Simulation summary

ZrCuSiAs-type LaMnAsO (space group P4/nmm), (101) face, outermost layer La, subsurface MnO / r2SCAN / directionally averaged tensile surface stress: 0.3 N/m
Ba2SrO3 (space group P-3m1), (10-11) surface, ending in half a plane of Ba over O and Sr, from the bulk band edges / r2SCAN / conduction band minimum below the vacuum level: 0.36 eV
Sr3Co(CN)3 (space group P6_3/m), Vac_{Sr} center, at the allowed chemical potentials that minimize its formation energy / r²SCAN with HSE06 band edges (remark: further charges may be stable) / formation energy with the Fermi level at midgap: 2.25 eV
GdBe13 (space group Fm-3c), (110) face, outermost layer Be, subsurface 2 Be / r2SCAN / directionally averaged tensile surface stress: 0.6 N/m